DFT results

crystal	system	theory	remark	Bader charge of Kr [e]	largest displacement of an atom of the glass [Å]	strain energy of the glass [eV]
low-density SiO2 glass	one Kr atom, at one cell's lowest site, centred 3.5 Å from the nearest atom of the undisturbed glass, closest contact Kr to O 3.50 Å, at rest	r²SCAN+rVV10	the glass is a bond-switching model	0.01	0.02	0.00
a-Si4O5N2	one Kr atom, at one cell's lowest site, centred 2.86 Å from the nearest atom of the undisturbed glass, closest contact Kr to O 2.96 Å, at rest	r²SCAN+rVV10	a learned potential made the glass	0.02	0.13	0.07
C96H54 model of a-C:H at 36 at% H	one Kr atom, at one cell's lowest site, centred 2.79 Å from the nearest atom of the undisturbed glass, closest contact Kr to H 2.81 Å, at rest	r²SCAN+rVV10	the glass is a bond-switching model	0.00	0.12	0.01
amorphous sp²-bonded BN	one Kr atom, at one cell's lowest site, centred 3.13 Å from the nearest atom of the undisturbed glass, closest contact Kr to B 3.16 Å, at rest	r²SCAN+rVV10	the glass is a bond-switching model	0.00	0.07	0.02